1. α-cristobalite SiO2(101) with 4.9 single silanols per nm², band of the Si-O stretch of OH bonded to Si (mixed with the bend of OH bonded to Si; motion of the slab's own bonds; 6 modes per cell) at the reacting site before the step Ru(chd)(CO)3 → Ru(chd)(CO)2* + CO (chd = 1,3-cyclohexadiene), 1.6 nm² cell: r2SCAN+rVV10 (remark: such values missed their lab check in r2SCAN+rVV10) lower end of the band's harmonic frequency range 890 cm⁻¹, harmonic frequency ω of the band's highest-frequency mode 956 cm⁻¹, vibrational wavenumber (harmonic, probing field normal to the surface) 919 cm⁻¹, harmonic frequency for in-plane polarization 914 cm⁻¹